CaMgAuGa in Cmc21; r²SCAN; Re εr at 633 nm wavelength: 1.3; imaginary permittivity ε″ at 633 nm: 16
AgAu6Al in P4/mmm, no. 123; r²SCAN; Re εr at 633 nm wavelength: -10; imaginary permittivity ε″ at 633 nm: 6.9
Ca2ZnIn5 in I4/mmm, no. 139; r²SCAN; Re εr at 633 nm wavelength: -28; imaginary permittivity ε″ at 633 nm: 16
La5CoSi2 in Pbam; r²SCAN; Re εr at 633 nm wavelength: 3.4; imaginary permittivity ε″ at 633 nm: 21
ZnAl2 in Pnma; r²SCAN; Re εr at 633 nm wavelength: -34; imaginary permittivity ε″ at 633 nm: 45
Mg2CuAg5 in Pbam; r²SCAN; Re εr at 633 nm wavelength: -15; imaginary permittivity ε″ at 633 nm: 1.7
CaIrAl2 in Cmcm, no. 63; r²SCAN; Re εr at 633 nm wavelength: -9.1; imaginary permittivity ε″ at 633 nm: 9.9
Ti5NiPd4 in P4/mmm, no. 123; r²SCAN; Re εr at 633 nm wavelength: -3.7; imaginary permittivity ε″ at 633 nm: 15